DFT results

1. Sc2TeSe2 (space group Immm), self-trapped electron: r²SCAN+rVV10 (remark: no self-trapped carrier was found) self-trapping energy 0.00 eV